DFT results

HSE06 on r²SCAN geometries predicts that an H atom (neighbours Zn at 1.86 Å (which has 3 O), In at 1.93 Å (5 O), In at 2.23 Å (5 O); nearest O at 2.35 and 2.56 Å) at an O vacancy holding one H (charge 0; as H on metal; the missing O was bonded to 2 In and 2 Zn; nearest metals Zn at 1.9 Å, In at 2.1 Å, In at 2.3 Å, Zn at 2.4 Å and Ga at 2.7 Å) in amorphous indium gallium zinc oxide with an atomic ratio of In:Ga:Zn = 2:1:2 (remark: a learned potential made the glass; it may ionize in a larger cell; this form is never the stable one in HSE06) has an integrated s spin density within the atom's PAW sphere of 0.000 electrons. r²SCAN predicts that P at the coincidence interface of Mo(110) with Si-terminated 3C-SiC(111) (most stable interstitial site, one solute atom per 0.84 nm², matched at 6:5 surface cells, rotated by 19.5°, SiC strained by 2.3% and 0.2%) (remark: not checked against measurements; an idealized interface, with no sites tried inside the SiC) has an E<sub>seg</sub> relative to a substitutional site in bulk Mo (negative if bound) of -0.58 eV. RPBE ΔSCF on r²SCAN+rVV10 geometries gives a Si atom (bonded to 2 C and 2 N, and to N of the surface) of intact adsorbed SiMe2(NMe2)2 on clean c-TaN(100) with a distorted structure (coverage = 0.65/nm2) (remark: not checked against measurements; the thin slab distorts; the surface is metastable, as it has a lower form; partly dissociated, with a bond stretched by over 18%; the slab is probably too thin, so it may be 0.4 eV off) a core-level Si 2p3/2 binding-energy shift (relative to Si bonded to 2 N and 2 C in gaseous SiMe2(NMe2)2, after adding the adsorbate-free surface's work function) of -0.95 eV. r²SCAN-D4/SMD//B3LYP-D4 with no outer waters predicts that the ligand-exchange equilibrium [Ce(H<sub>2</sub>O)<sub>8</sub>]³⁺ + SO<sub>4</sub>²⁻ ⇄ [Ce(SO<sub>4</sub>)(H<sub>2</sub>O)<sub>7</sub>]⁺ + H<sub>2</sub>O in aqueous medium (ligand, in any protonation state: sulfate) (remark: the same calculation in ωB97M-V/SMD missed its lab check; the method's mean absolute error on like measurements is 8.8 log units; Ce's f orbital was held fixed, which can move it by several kJ/mol) has a base-10 logarithm of the binding constant K at 25 °C of 12.1. transition-state theory on optB88-vdW//r²SCAN+rVV10 gives the reaction HfCp(NMe2)3 → C11H22HfN3* + H* (by C-H scission; HfCp(NMe2)3 = (cyclopentadienyl)tris(dimethylamido)hafnium) at a full inhibitor layer of pyridine (bound by pyridine → pyridine*; 2.5 per nm²), less one molecule per cell, on bare Ru(0001) slab (1.57 nm² supercell, gas pressure 10 Pa) (remark: not checked against measurements; with estimated vibrations) an Arrhenius activation energy of the reaction from the adsorbed state at 250 °C of 0.58 eV, a log10(k/s⁻¹) from the adsorbed state at 250 °C of 7.5, a log10 of the rate constant of the reverse reaction in s⁻¹ at 250 °C of 5.5 and a log10 of the reaction probability at 250 °C of -0.1. PBE0-D3(BJ)/SMD//B3LYP-D4 gives the aqueous-phase reaction between H<sub>2</sub>O and Si(OH)<sub>3</sub>(OSiF<sub>2</sub>(OH)) producing SiF<sub>2</sub>(OH)<sub>2</sub> and Si(OH)<sub>4</sub> (undissociated solutes at 1 mol L⁻¹ in pure water, no explicit solvent molecules) (remark: checked against only a few measurements) a change in Gibbs energy on reaction at 25 °C of -2.1 kJ mol⁻¹. HSE06 on r²SCAN+rVV10 geometries predicts that a freestanding Hf<sub>0.5</sub>Zr<sub>0.5</sub>O<sub>2</sub> membrane with (100) faces and 2 cation layers, derived from the polar oIII polymorph (Pca2_1) (polar c axis, alternating Hf/Zr planes, 2 × (O → 2 F) per 26 Å² surface cell on each side) (remark: not checked against measurements; the k-mesh can miss a band edge) has an ionisation potential at the positive polar surface of 10.69 eV, an IP (P⁻ surface) of 10.64 eV, an electron affinity (EA) on the face with positive polarisation charge of 4.45 eV, an electron affinity of the negative polar surface of 4.40 eV and a calculated band gap E<sub>g</sub> (counting any surface states) of 6.2 eV. LAK on r²SCAN geometries predicts that an O atom (bonded to 2 In and 1 Zn; 3.77 Å from the defect) at interstitial H (charge -1; as H on metal; nearest metals In at 1.8 Å, In at 2.8 Å, Ga at 3.0 Å, Zn at 3.2 Å and In at 3.3 Å) in InGaZnO<sub>4</sub> (amorphous, low density, 5.24 g/cm³) (remark: such values missed their lab check; a learned potential made the glass; usually not the lowest form at this charge; includes a lasting rearrangement of the glass) has a C_Q (e²qQ/h) of ¹⁷O of -3.84 MHz.